## NiCu$_2$Sn in Pmmn
PET-OMat-S (machine-learned potential) results
lowest optical phonon at the zone centre (negative if imaginary): 83.58 cm⁻¹